According to GGA-PBE, HfO2 (space group No. 137) has a structural energy difference relative to the Pca21 form of 22.85 meV atom⁻¹.
According to GFN1-xTB (tight binding), ZrSe2 (space group P42/nmc) has a structural energy difference relative to the Pca21 form of 76.88 meV atom⁻¹.
According to PW91, ZrO2 (space group No. 137) (remark: doubtful: it includes the strain energy of another functional's geometry) has a structural energy difference relative to the Pca21 form of 12.57 meV atom⁻¹.